RPBE//rev-vdW-DF2 run on Ta(CH3O)5 adsorbed on the N-terminated (10-11) surface of ε-TaN (remark: the same calculation in rev-vdW-DF2 missed its lab check on binding energies; some starts fell apart, so it may be short-lived) finished: harmonic-oscillator adsorption free energy at 10 Pa, 200 °C = -0.23 eV, harmonic-oscillator adsorption free energy at 10 Pa, 300 °C = 0.15 eV, harmonic-oscillator adsorption free energy at 10 Pa, 400 °C = 0.52 eV
optB88-vdW//rev-vdW-DF2 run on SiH3Br adsorbed on Si-terminated HfSi(210) (axes b < c < a) (remark: the same calculation in rev-vdW-DF2 missed its lab check on binding energies; some starts fell apart, so it may be short-lived) finished: harmonic-oscillator adsorption free energy at 10 Pa, 200 °C = -0.44 eV, harmonic-oscillator adsorption free energy at 10 Pa, 300 °C = -0.19 eV, harmonic-oscillator adsorption free energy at 10 Pa, 400 °C = 0.07 eV
rev-vdW-DF2 run on c-CH2CH2CH2CH2CHCH/Ir(100) (remark: this method missed its lab check on binding energies) finished: harmonic-oscillator adsorption free energy at 10 Pa, 200 °C = -0.52 eV, harmonic-oscillator adsorption free energy at 10 Pa, 300 °C = -0.24 eV, harmonic-oscillator adsorption free energy at 10 Pa, 400 °C = 0.03 eV
rev-vdW-DF2 run on AlCp adsorbed on Al-terminated NiAl(100) (remark: this method missed its lab check on binding energies; an adsorbate's ring lies on the surface, and has nearly left its metal) finished: harmonic-oscillator adsorption free energy at 10 Pa, 200 °C = -1.24 eV, harmonic-oscillator adsorption free energy at 10 Pa, 300 °C = -0.95 eV, harmonic-oscillator adsorption free energy at 10 Pa, 400 °C = -0.67 eV
r²SCAN+rVV10//rev-vdW-DF2 run on CpH adsorbed on Al-terminated Ni2Al3(10-11) (remark: the same calculation in rev-vdW-DF2 missed its lab check on binding energies) finished: harmonic-oscillator adsorption free energy at 10 Pa, 200 °C = -0.77 eV, harmonic-oscillator adsorption free energy at 10 Pa, 300 °C = -0.49 eV, harmonic-oscillator adsorption free energy at 10 Pa, 400 °C = -0.21 eV
rev-vdW-DF2 run on CHCOH(ads) on Rh(100) (remark: this method missed its lab check on binding energies) finished: harmonic-oscillator adsorption free energy at 10 Pa, 200 °C = -2.62 eV, harmonic-oscillator adsorption free energy at 10 Pa, 300 °C = -2.34 eV, harmonic-oscillator adsorption free energy at 10 Pa, 400 °C = -2.06 eV
r²SCAN+rVV10//rev-vdW-DF2 run on adsorbed CH3CH(CH3)NCHCH3 on Co/Si-terminated CoSi2(110) (remark: the same calculation in rev-vdW-DF2 missed its lab check on binding energies) finished: harmonic-oscillator adsorption free energy at 10 Pa, 200 °C = -0.42 eV, harmonic-oscillator adsorption free energy at 10 Pa, 300 °C = -0.13 eV, harmonic-oscillator adsorption free energy at 10 Pa, 400 °C = 0.16 eV
optB88-vdW//rev-vdW-DF2 run on cyclo[CH(SiCl3)CHCHCHCH] adsorbed on Mo/Si-terminated tetragonal MoSi2(110) (remark: the same calculation in rev-vdW-DF2 missed its lab check on binding energies; some starts fell apart, so it may be short-lived) finished: harmonic-oscillator adsorption free energy at 10 Pa, 200 °C = -0.25 eV, harmonic-oscillator adsorption free energy at 10 Pa, 300 °C = 0.06 eV, harmonic-oscillator adsorption free energy at 10 Pa, 400 °C = 0.37 eV
RPBE//rev-vdW-DF2 run on adsorbed Al(C2H5)2Cl on Al-terminated θ-CuAl2(001) (remark: the same calculation in rev-vdW-DF2 missed its lab check on binding energies) finished: harmonic-oscillator adsorption free energy at 10 Pa, 200 °C = 0.81 eV, harmonic-oscillator adsorption free energy at 10 Pa, 300 °C = 1.07 eV, harmonic-oscillator adsorption free energy at 10 Pa, 400 °C = 1.33 eV
RPBE//rev-vdW-DF2 run on SiBr2I2 adsorbed on Si-terminated Mo5Si3(110) (remark: the same calculation in rev-vdW-DF2 missed its lab check on binding energies) finished: harmonic-oscillator adsorption free energy at 10 Pa, 200 °C = 0.79 eV, harmonic-oscillator adsorption free energy at 10 Pa, 300 °C = 1.07 eV, harmonic-oscillator adsorption free energy at 10 Pa, 400 °C = 1.34 eV
rev-vdW-DF2 run on AlH2(CH3O) on Al-terminated D0₂₃-ZrAl3(110) (remark: this method missed its lab check on binding energies) finished: harmonic-oscillator adsorption free energy at 10 Pa, 200 °C = -1.16 eV, harmonic-oscillator adsorption free energy at 10 Pa, 300 °C = -0.89 eV, harmonic-oscillator adsorption free energy at 10 Pa, 400 °C = -0.62 eV
r²SCAN+rVV10//rev-vdW-DF2 run on adsorbed CHCOH on Al/Ru-terminated RuAl(110) (remark: the same calculation in rev-vdW-DF2 missed its lab check on binding energies; the slab's lower magnetic state isn't used) finished: harmonic-oscillator adsorption free energy at 10 Pa, 200 °C = -2.35 eV, harmonic-oscillator adsorption free energy at 10 Pa, 300 °C = -2.07 eV, harmonic-oscillator adsorption free energy at 10 Pa, 400 °C = -1.79 eV
optB88-vdW//rev-vdW-DF2 run on Al(Me-amd)I2 adsorbed on Al/Cu-terminated η2-CuAl(001) (axes b < c < a), Me-amd: N,N'-dimethylacetamidinate (remark: the same calculation in rev-vdW-DF2 missed its lab check on binding energies) finished: harmonic-oscillator adsorption free energy at 10 Pa, 200 °C = -1.19 eV, harmonic-oscillator adsorption free energy at 10 Pa, 300 °C = -0.83 eV, harmonic-oscillator adsorption free energy at 10 Pa, 400 °C = -0.47 eV
rev-vdW-DF2 run on cyclo[C(CH3)(SiCl3)CHCHCHCH] ring on Si-terminated ZrSi2(021) with lattice constants c < a < b (remark: this method missed its lab check on binding energies) finished: harmonic-oscillator adsorption free energy at 10 Pa, 200 °C = 0.32 eV, harmonic-oscillator adsorption free energy at 10 Pa, 300 °C = 0.62 eV, harmonic-oscillator adsorption free energy at 10 Pa, 400 °C = 0.92 eV
RPBE//rev-vdW-DF2 run on Al(C2H5)2Cl adsorbed on Al/Sc-terminated Al3Sc(111) (remark: the same calculation in rev-vdW-DF2 missed its lab check on binding energies) finished: harmonic-oscillator adsorption free energy at 10 Pa, 200 °C = 0.80 eV, harmonic-oscillator adsorption free energy at 10 Pa, 300 °C = 1.07 eV, harmonic-oscillator adsorption free energy at 10 Pa, 400 °C = 1.34 eV
rev-vdW-DF2 run on SiF2I2 adsorbate on a Ni/Si-terminated NiSi(010) slab (bulk axes b < a < c) (remark: this method missed its lab check on binding energies) finished: harmonic-oscillator adsorption free energy at 10 Pa, 200 °C = 0.66 eV, harmonic-oscillator adsorption free energy at 10 Pa, 300 °C = 0.91 eV, harmonic-oscillator adsorption free energy at 10 Pa, 400 °C = 1.17 eV
optB88-vdW//rev-vdW-DF2 run on MoO2I(ads) on Mo(111) (remark: the same calculation in rev-vdW-DF2 missed its lab check on binding energies; a pose with a barely broken bond is lower; some starts fell apart, so it may be short-lived) finished: harmonic-oscillator adsorption free energy at 10 Pa, 200 °C = -5.46 eV, harmonic-oscillator adsorption free energy at 10 Pa, 300 °C = -5.15 eV, harmonic-oscillator adsorption free energy at 10 Pa, 400 °C = -4.84 eV